compound; case; method; remark; result
gaseous MnI(CO)3; name: tricarbonyliodomanganese; CCSD(T)//ωB97X-D3(BJ); "not checked against measurements; a large triples correction; a ground state's spin is unsure"; adiabatic ionization energy 7.24 eV
gaseous Ti(OMe)4(NHMe2); name: (dimethylamine)tetramethoxotitanium; B2GP-PLYP-D3(BJ)//ωB97X-D3(BJ); "not checked against measurements; DFT may falsely share the charge between the ion's pieces"; adiabatic ionization energy (cation is a weakly bound complex of fragments) 7.46 eV
gaseous NiCl2(tmeda); name: dichloro(tetramethylethylenediamine)nickel; r2SCAN-D4//ωB97X-D3(BJ); "not checked against measurements; a ground state's spin is unsure"; adiabatic ionization energy 7.58 eV
gaseous Co(EtCp)F; name: (ethylcyclopentadienyl)fluorocobalt; ωB97M-V//ωB97X-D3(BJ); "not checked against measurements; a ground state's spin is unsure; spin-contaminated"; adiabatic ionization energy 8.12 eV
gaseous TaCl3(Me-amd); name: trichloro(N,N'-dimethylacetamidinato)tantalum; ωB97M-V//ωB97X-D3(BJ); not checked against measurements; adiabatic ionization energy 6.07 eV
gaseous Sc(OAc)2; name: bis(acetato)scandium; ωB97M-V//ωB97X-D3(BJ); not checked against measurements; adiabatic ionization energy 5.61 eV
gaseous ScCl2(thf); name: dichloro(tetrahydrofuran)scandium; ωB97M-V//ωB97X-D3(BJ); not checked against measurements; adiabatic ionization energy 5.87 eV